Computed values

vdW-DF-cx run on Bi2SeTe2, two-dimensional (2D) nanosheet finished: calculated smallest direct gap = 1.327 eV
PBE+D3(BJ) run on InSe, sheet, two layers, turned 180°, Se over Se finished: calculated smallest direct gap = 1.258 eV
DFT-LDA run on InTe (indium monotelluride), two-dimensional (2D) nanosheet, bilayer, 180° twist, Te above a hollow site finished: calculated smallest direct gap = 0.994 eV
r²SCAN+D3(BJ) run on PbI2 (lead(II) iodide), two-dimensional (2D) nanosheet, two monolayers stacked with a 180° twist, iodine above deeper-lying iodine finished: calculated smallest direct gap = 2.872 eV
optB88-vdW run on WS2, sheet, two layers, turned 180°, S over a hollow finished: calculated smallest direct gap = 1.806 eV
PBE+D3(BJ) run on MoSeTe, two-dimensional (2D) nanosheet, bilayer, parallel stacking, Te over Se finished: calculated smallest direct gap = 0.835 eV
HSE06 hybrid DFT run on GaSe (gallium(II) selenide), two-dimensional (2D) nanosheet, bilayer, one layer rotated by 180°, Se directly above Se finished: calculated smallest direct gap = 2.600 eV
PBE+D3 run on BiSbTe3, two-dimensional (2D) nanosheet, parallel-stacked bilayer with Te directly above non-interfacial Te finished: calculated smallest direct gap = 0.459 eV
PBE+D3(BJ) run on BiSbSe2Te, two-dimensional (2D) nanosheet, bilayer, one layer rotated by 180°, Se directly above Se finished: calculated smallest direct gap = 0.968 eV
LDA (VWN) run on BiSbSeTe2, two-dimensional (2D) nanosheet, bilayer, 180° twist, Te on top of Sb finished: calculated smallest direct gap = 0.533 eV
LDA+SOC run on Ga2TeSe, two-dimensional (2D) nanosheet, bilayer, parallel stacking, Te over Ga finished: calculated smallest direct gap = 0.520 eV
HSE06 hybrid DFT run on BiSbSe3, two-dimensional (2D) nanosheet, bilayer, 180° twist, Se on top of Bi finished: calculated smallest direct gap = 0.807 eV
rev-vdW-DF2 run on WTe2 (tungsten telluride), two-dimensional (2D) nanosheet finished: calculated smallest direct gap = 1.094 eV
HSE06 hybrid DFT run on ZrSSe, two-dimensional (2D) nanosheet finished: calculated smallest direct gap = 2.044 eV
optB88-vdW run on Ga2SeS, sheet, two layers, turned 180°, Se over Ga finished: calculated smallest direct gap = 1.565 eV
PBE+D3(BJ) run on BiSbSTe2, two-dimensional (2D) nanosheet, bilayer, one layer rotated by 180°, Te directly above Te finished: calculated smallest direct gap = 0.828 eV
HSE06 hybrid DFT run on Bi2Te3, sheet finished: calculated smallest direct gap = 1.821 eV
PBE+D3(BJ) run on In2TeSe, two-dimensional (2D) nanosheet, bilayer, 180° twist, Se on top of In finished: calculated smallest direct gap = 0.908 eV
HSE06@PBE run on GeSe (germanium monoselenide), two-dimensional (2D) nanosheet, bilayer, parallel stacking, Ge over Se finished: calculated smallest direct gap = 2.543 eV
HSEsol run on SnZnTe2, two-dimensional (2D) nanosheet, bilayer, 180° twist, Te above a hollow site finished: calculated smallest direct gap = 1.145 eV
HSEsol run on GeSb2Te4, sheet finished: calculated smallest direct gap = 0.720 eV
PBE0@PBE run on SnSSe, two-dimensional (2D) nanosheet, bilayer, one layer rotated by 180°, Se directly above Se finished: calculated smallest direct gap = 2.628 eV
HSE06 hybrid DFT run on MgI2 (magnesium iodide), two-dimensional (2D) nanosheet, parallel-stacked bilayer with I directly above non-interfacial I finished: calculated smallest direct gap = 4.962 eV
DFT-LDA run on ZrAsBr, sheet, two layers, parallel, As over Br finished: calculated smallest direct gap = 1.202 eV
HSE06@PBE run on MoTe2, sheet, two layers, turned 180°, Te over Te (remark: doubtful: the step to a band edge, which was taken from another method's bands, may not hold here) finished: calculated smallest direct gap = 1.652 eV
HSE06@PBE run on WSe2 (tungsten diselenide), two-dimensional (2D) nanosheet, bilayer, 0° twist, Se atop Se finished: calculated smallest direct gap = 2.309 eV
PW91 run on WSSe, two-dimensional (2D) nanosheet, bilayer, 180° twist, S on top of Se finished: calculated smallest direct gap = 1.147 eV
PBE+D3(BJ) run on Y2Te2Se, two-dimensional (2D) nanosheet, bilayer, 0° twist, Te atop Te finished: calculated smallest direct gap = 1.341 eV
LDA (VWN) run on PtSSe, two-dimensional (2D) nanosheet, bilayer, one layer rotated by 180°, Se directly above Se finished: calculated smallest direct gap = 1.106 eV
HSE06 hybrid DFT run on ScBiSe2Te, two-dimensional (2D) nanosheet, bilayer, one layer rotated by 180°, Te over deeper-lying Se finished: calculated smallest direct gap = 0.256 eV
r²SCAN+rVV10 run on ScSbSeTe2, two-dimensional (2D) nanosheet finished: calculated smallest direct gap = 1.346 eV
DFT-LDA run on InGaSeTe, two-dimensional (2D) nanosheet, bilayer, 180° twist, Te on top of Se finished: calculated smallest direct gap = 1.082 eV